Calculated properties

We ran r2SCAN+rVV10 on Mo(NMe2)4 adsorbed on hydroxylated monoclinic HfO2(-111), with 2.3 terminal OH and 2.3 bridging OH per nm² (coverage 0.76 per nm², intact) (remark: not fully relaxed) and found that its deformation energy of the surface is 1.41 eV, its deformation energy of the adsorbate is 2.63 eV, its interaction energy of the deformed adsorbate and surface is -5.94 eV and its nonlocal dispersion term of the adsorption energy is -1.16 eV.
We ran r2SCAN+rVV10 on RuO4 adsorbed on TiN(111), with a full layer of O in the places of the next N (coverage 1.08 per nm², intact) (remark: an idealized termination; a bond of the surface opens) and found that its deformation energy of the surface is 4.45 eV, its deformation energy of the adsorbate is 3.16 eV, its interaction energy of the deformed adsorbate and surface is -10.77 eV, its nonlocal dispersion term of the adsorption energy is -0.05 eV, its zero-point energy change on adsorption is -0.02 eV and its highest harmonic wavenumber of the adsorbate is 968 cm-1.
We ran r2SCAN+rVV10 on AlMe3 adsorbed on Si(100)-(2×1), with one NH2 and one H on each dimer, and every NH2 on the same side of the row (coverage 0.85 per nm², intact) and found that its deformation energy of the surface is 0.27 eV, its deformation energy of the adsorbate is 0.32 eV, its interaction energy of the deformed adsorbate and surface is -1.95 eV and its nonlocal dispersion term of the adsorption energy is -0.31 eV.
When HCl adsorbed on fluorinated rutile GeO2(110), with 5.6 terminal F and 5.6 bridging F per nm² (coverage 0.93 per nm², intact) is calculated with r2SCAN+rVV10, the deformation energy of the surface is 0.01 eV, the deformation energy of the adsorbate is 0.00 eV, the interaction energy of the deformed adsorbate and surface is -0.28 eV, the nonlocal dispersion term of the adsorption energy is -0.11 eV, the zero-point energy change on adsorption is 0.03 eV and the highest harmonic wavenumber of the adsorbate is 2907 cm-1.
We ran r2SCAN+rVV10 on HfI4 on β-Si3N4(0001) with 6.0 F and 6.0 NH per nm² (coverage 0.67 × 10¹⁴ cm⁻², molecular state) and found that its deformation energy of the surface is 0.01 eV, its deformation energy of the adsorbate is 0.03 eV, its interaction energy of the deformed adsorbate and surface is -0.62 eV, its nonlocal dispersion term of the adsorption energy is -0.46 eV, its zero-point energy change on adsorption is 0.01 eV and its highest harmonic wavenumber of the adsorbate is 219 cm-1.
We ran r2SCAN+rVV10 on SiHMe3 adsorbed on a free monolayer of h-BN (coverage 0.74 × 10¹⁴ cm⁻², molecular state) and found that its deformation energy of the surface is 0.00 eV, its deformation energy of the adsorbate is 0.00 eV, its interaction energy of the deformed adsorbate and surface is -0.30 eV and its nonlocal dispersion term of the adsorption energy is -0.22 eV.
When Co(MeCp)2 adsorbed on α-cristobalite SiO2(101) with 4.9 single silanols per nm² (coverage 0.61 × 10¹⁴ cm⁻², molecular state) is calculated with r2SCAN+rVV10, the deformation energy of the surface is 0.17 eV, the deformation energy of the adsorbate is 0.02 eV, the interaction energy of the deformed adsorbate and surface is -0.98 eV and the nonlocal dispersion term of the adsorption energy is -0.42 eV.
When SiMe3(NHSiMe3) adsorbed on amorphous InGaZnO4 with 6.9 OH per nm² (coverage 0.86 × 10¹⁴ cm⁻², molecular state) is calculated with r2SCAN+rVV10 (remark: one small patch, and a learned potential made the glass; the surface is metastable, as it has a lower form), the deformation energy of the surface is 0.15 eV, the deformation energy of the adsorbate is 0.11 eV, the interaction energy of the deformed adsorbate and surface is -1.59 eV and the nonlocal dispersion term of the adsorption energy is -0.62 eV.
When acetylacetone (enol) adsorbed on hydroxylated wurtzite ZnO(10-10), with 3.0 terminal OH, 3.0 bridging OH and 3.0 H2O per nm² (coverage 0.75 × 10¹⁴ cm⁻², molecular state) is calculated with r2SCAN+rVV10 (remark: at best metastable, as a reacted form is lower in r2SCAN+rVV10), the deformation energy of the surface is 0.07 eV, the deformation energy of the adsorbate is 0.02 eV, the interaction energy of the deformed adsorbate and surface is -0.82 eV and the nonlocal dispersion term of the adsorption energy is -0.37 eV.
When SiMe2(NMe2)2 adsorbed on Ru(0001), with a quarter layer of O in hcp hollows (2×2) (coverage 0.99 per nm², intact) is calculated with r2SCAN+rVV10, the deformation energy of the surface is 0.02 eV, the deformation energy of the adsorbate is 0.36 eV, the interaction energy of the deformed adsorbate and surface is -1.90 eV and the nonlocal dispersion term of the adsorption energy is -0.80 eV.
When HNMe2 adsorbed on amorphous Al2O3 with 7.2 F per nm² (coverage 0.90 × 10¹⁴ cm⁻², molecular state) is calculated with r2SCAN+rVV10 (remark: one small patch, and a learned potential made the glass; the surface is metastable, as it has a lower form), the deformation energy of the surface is 0.59 eV, the deformation energy of the adsorbate is 0.06 eV, the interaction energy of the deformed adsorbate and surface is -2.71 eV and the nonlocal dispersion term of the adsorption energy is -0.24 eV.
We ran r2SCAN+rVV10 on AlMe2Cl adsorbed on GaN(10-10), with one NH2 on each top Ga and one H on each top N (coverage 1.01 × 10¹⁴ cm⁻², molecular state) and found that its deformation energy of the surface is 0.51 eV, its deformation energy of the adsorbate is 0.57 eV, its interaction energy of the deformed adsorbate and surface is -3.06 eV and its nonlocal dispersion term of the adsorption energy is -0.37 eV.
We ran r2SCAN+rVV10 on NH3 adsorbed on fluorinated anatase TiO2(001), with 4.7 terminal F per nm² (coverage 0.78 × 10¹⁴ cm⁻², molecular state) (remark: the real surface's reconstruction is left out) and found that its deformation energy of the surface is 0.73 eV, its deformation energy of the adsorbate is 0.01 eV, its interaction energy of the deformed adsorbate and surface is -2.07 eV, its nonlocal dispersion term of the adsorption energy is -0.19 eV, its zero-point energy change on adsorption is 0.13 eV and its highest harmonic wavenumber of the adsorbate is 3567 cm-1.
When N2O-adsorbed hydroxylated bixbyite In2O3 (111) surface, 3.4 bridging OH groups/nm² (coverage 0.56 × 10¹⁴ cm⁻², molecular state) is calculated with r2SCAN+rVV10, the deformation energy of the surface is 0.02 eV, the deformation energy of the adsorbate is 0.00 eV, the interaction energy of the deformed adsorbate and surface is -0.44 eV, the nonlocal dispersion term of the adsorption energy is -0.17 eV, the zero-point energy change on adsorption is 0.02 eV and the highest harmonic wavenumber of the adsorbate is 2353 cm-1.
When Al(NMe2)3 adsorbed on hydroxylated monoclinic ZrO2(-111), with 4.5 bridging OH per nm² (coverage 0.75 × 10¹⁴ cm⁻², molecular state) is calculated with r2SCAN+rVV10 (remark: a bond of the surface opens), the deformation energy of the surface is 1.19 eV, the deformation energy of the adsorbate is 2.97 eV, the interaction energy of the deformed adsorbate and surface is -7.58 eV and the nonlocal dispersion term of the adsorption energy is -0.81 eV.
We ran r2SCAN+rVV10 on acetylacetone (enol) adsorbed on Ge(100)-(2×1), with one OH and one H on each dimer, and every OH on the same side of the row (coverage 0.78 × 10¹⁴ cm⁻², molecular state) and found that its deformation energy of the surface is 0.07 eV, its deformation energy of the adsorbate is 0.02 eV, its interaction energy of the deformed adsorbate and surface is -0.79 eV and its nonlocal dispersion term of the adsorption energy is -0.28 eV.